{"formula": "KBaPbTaO6", "sg": "F-43m", "xc": "G0W0@r2SCAN", "Nv*K* (electrons, G_0W_0)": 2.9, "G0W0 electron effective mass along the lightest direction [mₑ]": 0.30, "largest principal electron effective mass (G₀W₀) [mₑ]": 0.30, "assured electron complexity factor (G0W0)": 2.9, "assured G0W0 electron DOS effective mass [mₑ]": 0.61}
{"formula": "monoclinic Li1 Mg1 N4 Sc1 W1", "sg": "#7", "xc": "r2SCAN meta-GGA", "low-frequency dielectric constant": 13.1}
{"formula": "orthorhombic La2 Pb3 S12 Sn3", "sg": "#26", "xc": "r2SCAN+rVV10", "shear modulus μ [GPa]": 30, "Young's modulus E [GPa]": 77}
{"formula": "rhombohedral Ge2 Se1 Zn1", "sg": "#160", "xc": "r2SCAN meta-GGA", "compression modulus [GPa]": 65}